second reaction intermediate (IM2) in the aqueous-phase Si–O scission of the SiO2 model cluster Si(OSiH3)(OH)2-OSiH3 by NH3, 3 further explicit waters, etchant at 1 mol/L, associative path; at this point: adduct by ωB97M-V/SMD//B3LYP-D4 -> Si-O Wiberg bond order (bond to the leaving group) 0.57, intrinsic atomic orbital charge on the central Si 1.80 e, intrinsic atomic orbital charge on the leaving O -1.03 e, Si-N Wiberg bond order (new bond) 0.43
first transition state in the aqueous cleavage of the Si-O bond of Si(CH2Cl)(OH)2-OSiH3 (a cluster model of a low-k film or a silane's monolayer) by F⁻, 3 further explicit waters, etchant at 1 mol/L, associative path; at this point: Si-F forms by ωB97M-V/SMD//B3LYP-D4 -> Si-O Wiberg bond order (bond to the leaving group) 0.64, intrinsic atomic orbital charge on the central Si 1.80 e, intrinsic atomic orbital charge on the leaving O -1.03 e, Si-F Wiberg bond order (forming bond) 0.21
transition state in the aqueous cleavage of the Si-O bond of Si(CH3)3-OSiH3 (a cluster model of a low-k organosilicate) by two HF, 3 further explicit waters, etchant at 1 mol/L, its parts already together, direct path with no adduct; at this point: Si-F forms, Si-O breaks and 5 H transfers by ωB97M-V/SMD//B3LYP-D4 -> Si-O Wiberg bond order (bond to the leaving group) 0.36, intrinsic atomic orbital charge on the central Si 1.54 e, intrinsic atomic orbital charge on the leaving O -0.93 e, Si-F Wiberg bond order (forming bond) 0.35
second transition state in the aqueous cleavage of the Si-O bond of Si(CH3)-O at a corner of the cage Si4O6, whose other corners bear H (a cluster model of a low-k organosilicate) by H3PO4, 3 further explicit waters, etchant at 1 mol/L, associative path; at this point: Si-O breaks and 2 H transfers by ωB97M-V/SMD//B3LYP-D4 -> Si-O Wiberg bond order (bond to the leaving group) 0.42, intrinsic atomic orbital charge on the central Si 1.73 e, intrinsic atomic orbital charge on the leaving O -1.01 e
the second intermediate in the aqueous cleavage of the Si-O bond of Si(OH)2-O in the ring Si(OH)2O(SiH2O)2 (a cluster model of strained SiO2) by H3PO4, 3 further explicit waters, etchant at 1 mol/L, associative path; at this point: adduct by ωB97M-V/SMD//B3LYP-D4 -> Si-O Wiberg bond order (bond to the leaving group) 0.58, intrinsic atomic orbital charge on the central Si 1.88 e, intrinsic atomic orbital charge on the leaving O -1.02 e
third transition state in the aqueous cleavage of the Si-O bond of SiF3-OSi(OH)3 (a cluster model of SiO2) by water (helped by ethylenediamine), 3 further explicit waters, etchant at 1 mol/L, associative path; at this point: Si-O forms and H transfer by ωB97M-V/SMD//B3LYP-D4 -> Si-O Wiberg bond order (bond to the leaving group) 0.60, intrinsic atomic orbital charge on the central Si 1.98 e, intrinsic atomic orbital charge on the leaving O -1.02 e, Si-O Wiberg bond order (forming bond) 0.07
third transition state for Si–O bond cleavage in Si(OH)2F-OSi(OH)3 (SiO2 cluster model) by H3PO4 in water, 3 further explicit waters, etchant at 1 mol/L, associative path; at this point: Si-O breaks by ωB97M-V/SMD//B3LYP-D4 -> Si-O Wiberg bond order (bond to the leaving group) 0.19, intrinsic atomic orbital charge on the central Si 1.97 e, intrinsic atomic orbital charge on the leaving O -0.88 e
fourth transition state in the aqueous cleavage of the Si-O bond of SiF3-OB(OH)3⁻ (a cluster model of borosilicate glass) by HF, 3 further explicit waters, etchant at 1 mol/L, associative path; at this point: H transfer by ωB97M-V/SMD//B3LYP-D4 -> Si-O Wiberg bond order (bond to the leaving group) 0.43, intrinsic atomic orbital charge on the central Si 1.99 e, intrinsic atomic orbital charge on the leaving O -0.74 e
second transition state in the aqueous cleavage of the Si-O bond of SiH(OH)2-OSiH3 (a cluster model of hydrogen silsesquioxane) by OH⁻, 3 further explicit waters, etchant at 1 mol/L, associative path; at this point: Si-O breaks by ωB97M-V/SMD//B3LYP-D4 -> Si-O Wiberg bond order (bond to the leaving group) 0.24, intrinsic atomic orbital charge on the central Si 1.65 e, intrinsic atomic orbital charge on the leaving O -1.03 e
intermediate in the aqueous cleavage of the Si-O bond of Si(OCH3)2(CH2CH2CH3)-OCH3 by OH⁻, 3 further explicit waters, etchant at 1 mol/L, associative path; at this point: adduct by ωB97M-V/SMD//B3LYP-D4 -> Si-O Wiberg bond order (bond to the leaving group) 0.49, intrinsic atomic orbital charge on the central Si 1.74 e, intrinsic atomic orbital charge on the leaving O -0.74 e
the third transition state in the aqueous cleavage of the Si-O bond of Si(OH)2-O in the ring Si(OH)2O(SiH2O)3 (a cluster model of SiO2) by H3PO4, 3 further explicit waters, etchant at 1 mol/L, associative path; at this point: Si-O breaks by ωB97M-V/SMD//B3LYP-D4 -> Si-O Wiberg bond order (bond to the leaving group) 0.22, intrinsic atomic orbital charge on the central Si 1.90 e, intrinsic atomic orbital charge on the leaving O -0.86 e
first intermediate of Si–O bond scission in Si(OSiH3)(OH)2-OSiH3 (SiO2 cluster model) by HF in water, 1 further explicit water, etchant at 1 mol/L, associative path; at this point: adduct by ωB97M-V/SMD//B3LYP-D4 -> Si-O Wiberg bond order (bond to the leaving group) 0.69, intrinsic atomic orbital charge on the central Si 1.93 e, intrinsic atomic orbital charge on the leaving O -1.02 e, Si-F Wiberg bond order (new bond) 0.51
third transition state in the aqueous cleavage of the Si-O bond of Si(OSiH3)(OH)2-OSiH3 (a cluster model of SiO2) by H3PO4 with H3O⁺, 3 further explicit waters, etchant at 1 mol/L, its parts already together, associative path; at this point: Si-O breaks by ωB97M-V/SMD//B3LYP-D4 -> Si-O Wiberg bond order (bond to the leaving group) 0.16, intrinsic atomic orbital charge on the central Si 1.92 e, intrinsic atomic orbital charge on the leaving O -0.88 e
third transition state in the aqueous cleavage of the Si-O bond of SiH2(OSiH3)-OSiH3 (a cluster model of hydrogen silsesquioxane) by H3PO4, 3 further explicit waters, etchant at 1 mol/L, associative path; at this point: Si-O breaks by ωB97M-V/SMD//B3LYP-D4 -> Si-O Wiberg bond order (bond to the leaving group) 0.17, intrinsic atomic orbital charge on the central Si 1.35 e, intrinsic atomic orbital charge on the leaving O -0.88 e
third transition state in the aqueous cleavage of the Si-O bond of Si(OSiH3)(OH)2-OSiH3 (a cluster model of SiO2) by water (helped by H2SO4), 3 further explicit waters, etchant at 1 mol/L, its parts already together, associative path; at this point: Si-O breaks and H transfer by ωB97M-V/SMD//B3LYP-D4 -> Si-O Wiberg bond order (bond to the leaving group) 0.20, intrinsic atomic orbital charge on the central Si 1.91 e, intrinsic atomic orbital charge on the leaving O -0.87 e
second intermediate in the cleavage of the Si–O bond of the SiO2 cluster model SiF3-OSi(OH)2F by OH⁻ in aqueous solution, 3 further explicit waters, etchant at 1 mol/L, associative path; at this point: adduct by ωB97M-V/SMD//B3LYP-D4 -> Si-O Wiberg bond order (bond to the leaving group) 0.66, intrinsic atomic orbital charge on the central Si 2.01 e, intrinsic atomic orbital charge on the leaving O -1.03 e
first intermediate of Si–O bond scission in SiF3-OSi(OH)3 (SiO2 cluster model) by NH3 in water, 3 further explicit waters, etchant at 1 mol/L, associative path; at this point: adduct by ωB97M-V/SMD//B3LYP-D4 -> Si-O Wiberg bond order (bond to the leaving group) 0.70, intrinsic atomic orbital charge on the central Si 2.02 e, intrinsic atomic orbital charge on the leaving O -1.03 e, Si-N Wiberg bond order (new bond) 0.46
first transition state in the aqueous cleavage of the Si-O bond of Si(CH3)2-O in the ring Si(CH3)2O(SiH2O)2 (a cluster model of a low-k organosilicate) by F⁻, 3 further explicit waters, etchant at 1 mol/L, associative path; at this point: Si-F forms by ωB97M-V/SMD//B3LYP-D4 -> Si-O Wiberg bond order (bond to the leaving group) 0.69, intrinsic atomic orbital charge on the central Si 1.68 e, intrinsic atomic orbital charge on the leaving O -1.00 e, Si-F Wiberg bond order (forming bond) 0.23
TS1 for Si-O cleavage of SiF3-OSi(OH)3 (SiO2 cluster model) by H3PO4 + H3O⁺ in aqueous solution, 3 further explicit waters, etchant at 1 mol/L, its parts already together, associative path; at this point: Si-O forms and H transfer by ωB97M-V/SMD//B3LYP-D4 -> Si-O Wiberg bond order (bond to the leaving group) 0.73, intrinsic atomic orbital charge on the central Si 2.08 e, intrinsic atomic orbital charge on the leaving O -1.02 e, Si-O Wiberg bond order (forming bond) 0.23
first transition state in the aqueous cleavage of the Si-O bond of Si(OH)3-OB(OH)3⁻ (a cluster model of borosilicate glass) by water (helped by H3PO4), 3 further explicit waters, etchant at 1 mol/L, associative path; at this point: Si-O forms and H transfer by ωB97M-V/SMD//B3LYP-D4 -> Si-O Wiberg bond order (bond to the leaving group) 0.54, intrinsic atomic orbital charge on the central Si 1.90 e, intrinsic atomic orbital charge on the leaving O -0.75 e, Si-O Wiberg bond order (forming bond) 0.24
third intermediate in the aqueous cleavage of the Si-O bond of Si(OH)3-OAl(OH)2(H2O) (a cluster model of a silicate of Al) by HF, 3 further explicit waters, etchant at 1 mol/L, associative path; at this point: adduct by ωB97M-V/SMD//B3LYP-D4 -> Si-O Wiberg bond order (bond to the leaving group) 0.57, intrinsic atomic orbital charge on the central Si 1.94 e, intrinsic atomic orbital charge on the leaving O -0.88 e, Si-F Wiberg bond order (new bond) 0.53
TS2 for Si–O bond cleavage in SiF3-OSi(OH)2F (SiO2 cluster model) by aqueous OH⁻, 3 further explicit waters, etchant at 1 mol/L, associative path; at this point: 2 H transfers by ωB97M-V/SMD//B3LYP-D4 -> Si-O Wiberg bond order (bond to the leaving group) 0.69, intrinsic atomic orbital charge on the central Si 2.02 e, intrinsic atomic orbital charge on the leaving O -1.04 e
third transition state in the aqueous cleavage of the Si-O bond of Si(OH)3-OSiH3 (a cluster model of SiO2) by HF with acetic acid, 3 further explicit waters, etchant at 1 mol/L, its parts already together, associative path; at this point: 2 H transfers by ωB97M-V/SMD//B3LYP-D4 -> Si-O Wiberg bond order (bond to the leaving group) 0.46, intrinsic atomic orbital charge on the central Si 1.92 e, intrinsic atomic orbital charge on the leaving O -0.94 e
second transition state in the aqueous cleavage of the Si-O bond of Si(NHSiH3)(OSiH3)(OH)-OSiH3 (a cluster model of silicon oxynitride) by water (helped by H3PO4), 3 further explicit waters, etchant at 1 mol/L, associative path; at this point: 2 H transfers by ωB97M-V/SMD//B3LYP-D4 -> Si-O Wiberg bond order (bond to the leaving group) 0.69, intrinsic atomic orbital charge on the central Si 1.85 e, intrinsic atomic orbital charge on the leaving O -1.01 e
second transition state in the aqueous cleavage of the Si-O bond of Si(OSiH3)2(OH)-OSiH3 (a cluster model of SiO2) by water (helped by ethylenediamine), 3 further explicit waters, etchant at 1 mol/L, associative path; at this point: H transfer by ωB97M-V/SMD//B3LYP-D4 -> Si-O Wiberg bond order (bond to the leaving group) 0.53, intrinsic atomic orbital charge on the central Si 1.84 e, intrinsic atomic orbital charge on the leaving O -1.02 e
the intermediate in the aqueous cleavage of the Si-O bond of Si(OH)2-O in the ring Si(OH)2O(Si(OH)2O)2 (a cluster model of strained SiO2) by HF2⁻, 3 further explicit waters, etchant at 1 mol/L, associative path; at this point: adduct by ωB97M-V/SMD//B3LYP-D4 -> Si-O Wiberg bond order (bond to the leaving group) 0.52, intrinsic atomic orbital charge on the central Si 1.91 e, intrinsic atomic orbital charge on the leaving O -1.02 e, Si-F Wiberg bond order (new bond) 0.48
the fourth transition state in the aqueous cleavage of the Si-O bond of Si(NH2)3-OSiH3 (a cluster model of silicon oxynitride) by water, 3 further explicit waters, in pure water, associative path; at this point: Si-O forms by ωB97M-V/SMD//B3LYP-D4 -> Si-O Wiberg bond order (bond to the leaving group) 0.63, intrinsic atomic orbital charge on the central Si 1.76 e, intrinsic atomic orbital charge on the leaving O -1.03 e, Si-O Wiberg bond order (forming bond) 0.15
TS2 for Si–O bond cleavage in Si(OH)3-OSi(OH)3 (SiO2 cluster model) by aqueous OH⁻, 3 further explicit waters, etchant at 1 mol/L, associative path; at this point: Si-O breaks by ωB97M-V/SMD//B3LYP-D4 -> Si-O Wiberg bond order (bond to the leaving group) 0.25, intrinsic atomic orbital charge on the central Si 1.89 e, intrinsic atomic orbital charge on the leaving O -1.05 e
the intermediate in the aqueous cleavage of the Si-O bond of Si(CH3)(OH)2-OSiH3 (a cluster model of a low-k organosilicate) by OH⁻, 3 further explicit waters, etchant at 1 mol/L, associative path; at this point: adduct by ωB97M-V/SMD//B3LYP-D4 -> Si-O Wiberg bond order (bond to the leaving group) 0.51, intrinsic atomic orbital charge on the central Si 1.76 e, intrinsic atomic orbital charge on the leaving O -1.05 e
first intermediate in the aqueous cleavage of the Si-O bond of Si(OH)2-O in the ring Si(OH)2O(Si(OH)2O)2 (a cluster model of strained SiO2) by HF with H3O⁺, 3 further explicit waters, etchant at 1 mol/L, its parts already together, associative path; at this point: adduct by ωB97M-V/SMD//B3LYP-D4 -> Si-O Wiberg bond order (bond to the leaving group) 0.64, intrinsic atomic orbital charge on the central Si 1.93 e, intrinsic atomic orbital charge on the leaving O -1.02 e, Si-F Wiberg bond order (new bond) 0.51
the second intermediate in the aqueous cleavage of the Si-O bond of Si(OH)3-OSi(OH)3 (a cluster model of SiO2) by HF, 3 further explicit waters, etchant at 1 mol/L, associative path; at this point: adduct by ωB97M-V/SMD//B3LYP-D4 -> Si-O Wiberg bond order (bond to the leaving group) 0.37, intrinsic atomic orbital charge on the central Si 1.93 e, intrinsic atomic orbital charge on the leaving O -0.87 e, Si-F Wiberg bond order (new bond) 0.52
second transition state in the aqueous cleavage of the Si-O bond of Si(OH)2F-OSiH3 (a cluster model of SiO2) by acid hydrolysis with H3O⁺, 6 further explicit waters, etchant at 1 mol/L, associative path; at this point: H transfer by ωB97M-V/SMD//B3LYP-D4 -> Si-O Wiberg bond order (bond to the leaving group) 0.54, intrinsic atomic orbital charge on the central Si 1.92 e, intrinsic atomic orbital charge on the leaving O -1.02 e